Calculated properties

Task: estimate the r²SCAN result for Zn₄AuY₅ in P4/mmm, no. 123.
Answer: mean Bader basin volume (Y) 17.2 Å³, mean Bader basin volume (Au) 31.2 Å³ and mean Bader basin volume (Zn) 27.5 Å³